Simulation summary

Formula, Symmetry, Method, Length of lattice vector a [angstrom], b lattice parameter [angstrom], c-axis length [angstrom], ρ_calc [g/cm^3], Mean NN distance [angstrom], β angle of the conventional unit cell [°]
ordered Ta0.5Nb0.5P, C2, GGA-PBE, 4.724, 11.43, 7.467, 8.741, 2.538, 108.4